{"formula": "NH2/OH/NH-terminated a-Si2N2O (1.7, 3.4 and 3.4 groups/nm², respectively)", "case": "etch step (*NH)2(*O)Si(OH) + HF(g) + H2O(g) → (*NH)2(*O)SiF + H2O(g) + H2O(g) (HF replacing OH, with H2O as the proton's relay), at the Si that starts bonded to O at 1.62, O at 1.66, N at 1.70 and N at 1.73 Å, whose 1.62 Å bond breaks, 1.18 nm² cell", "xc": "RPBE//r2SCAN+rVV10", "remark": "not checked against measurements; one patch of a glass that a learned potential made; one site of one small amorphous model; the surface is metastable, as it has a lower form", "coadsorption energy E_coads of both reactant molecules (negative = bound) [eV]": -0.85}